Calculated properties

According to r2SCAN+rVV10, K4LaY3Te8 (potassium lanthanum yttrium telluride) (R-3m) has a lanthanum electric field gradient (Vzz) of 1.39 ×10²¹ V/m², an EFG asymmetry parameter η at the La site of 0.00, a La quadrupolar coupling constant CQ (absolute value) of 6.93 MHz, a highest ν_NQR(La) of 1.48 MHz, an yttrium electric field gradient (Vzz) of -0.54 ×10²¹ V/m² and an EFG asymmetry parameter η at the Y site of 0.87.
According to r2SCAN+rVV10, LiTlNbCl6 (lithium thallium niobium chloride) (P-31c) has a magnetic moment per atom of 0.1 μ_B/atom.